First-principles data

Y6LaSbO12 (R-3) by SevenNet-0 (machine-learned potential) (remark: doubtful: the cell and its end members may not have kept one structure) → ΔE_mix vs. R-3 Y3SbO6 and R-3 Y3LaO6 8.608 meV atom⁻¹